Computed values

- Mg2Zr2Ga [I4/mmm]: GGA-PBEsol ΔH_f -0.2 eV per atom